First-principles data

crystal	space group	case	method	remark	log10 of the vacancy-to-host-atom ratio at which half of the hydrogen is trapped at 100 °C	log10 of the vacancy-to-host-atom ratio at which half of the hydrogen is trapped at 400 °C	log10 of the vacancy-to-host-atom ratio at which half of the hydrogen is trapped at 800 °C
molybdenum disilicide (MoSi2)	No. 139	V_Mo–H complex	r2SCAN	not checked against measurements	-9.8	-5.7	-3.8